trigonal AsP (P-3m1, #164) (under an applied pressure of 4 GPa) was studied in HSE06+D3(BJ), where its volume equals 18.0 Å³/atom. Within r2SCAN, Rb2CaCl2I2 (I4/mmm) (-1% biaxial strain in the (001) plane) is found to have a volume of 37.8 Å³/atom. Within PET-MAD-S 1.6+D3(BJ) (machine-learned potential), monoclinic InAlCl6 (C2, #5) (+0.5% equibiaxial strain in (001)) is found to have a volume of 24.5 Å³/atom. Within MACE-MPA-0 (machine-learned potential), Nb3Mo3CuAl (R3) is found to have a volume of 16.1 Å³/atom.